MgZnO2 (Pmc21) with Ta replacing 6.25% of the Zn atoms, i.e. 1.3×10²¹ Ta atoms per cm³, ordered alloy, periodic neutral dopants, undoped r2SCAN lattice parameters, site sym. m, w/o SOC / r²SCAN (remark: not checked against measurements; another form is close in energy, and other methods may prefer it; its carriers are neither clearly free nor bound) / mean energy of the second-lowest Ta d level in the conduction band (above the valence band edge) 5.23 eV / bottom of the second-lowest Ta d level in the conduction band (above the valence band edge) 5.08 eV / top of the second-lowest Ta d level in the conduction band (above the valence band edge) 5.38 eV / filling of the second-lowest Ta d level in the conduction band 0.0 % / share on Ta of the second-lowest Ta d level in the conduction band 56 %